{"formula": "Pt6TiHf3", "sg": "Amm2, #38", "case": "(001) biaxial strain, ε = +0.5%", "xc": "DFT-r2SCAN", "theoretical band gap [eV]": 0.00}
{"formula": "inverse Heusler Fe2CoSi", "sg": "F-43m", "case": "+2% biaxial strain in the (001) plane", "xc": "DFT-HSE06", "theoretical band gap [eV]": 0.00}
{"formula": "Al4CuIr3", "sg": "I4/mmm, #139", "case": "I4/mmm-type order, 42% pairs of dissimilar atoms", "xc": "WC", "remark": "doubtful: it includes the strain energy of another functional's geometry", "energy relative to the P4/mmm order [meV/atom]": 6.767}
{"formula": "Co6WTa", "sg": "Pmm2, #25", "xc": "MS-PBEl", "theoretical band gap [eV]": 0.00}